{"formula": "V₂IrC (vanadium iridium carbide)", "sg": "#194", "case": "(11-20) slab, 7.1 Å film", "xc": "PBEsol", "surface energy per unit area [J/m²]": 3.43}
{"formula": "Sc-Pd-Al compound Sc₄Pd₂Al", "sg": "#166", "case": "(0001) slab, 14.7 Å film", "xc": "r2SCAN+rVV10", "remark": "doubtful: it includes the strain energy of another functional's geometry", "surface energy per unit area [J/m²]": 1.12}
{"formula": "Ru₂O₅ (ruthenium oxide)", "sg": "#15", "case": "F dopant on an O site (site 2 of 3), 1 in 20", "xc": "r2SCAN", "substitutional energy [eV]": -1.48}
{"formula": "MgPbSSe(11-20) slab", "sg": "#187", "case": "4.0 Å film", "xc": "PBEsol", "conduction band minimum below the vacuum level [eV]": 3.38}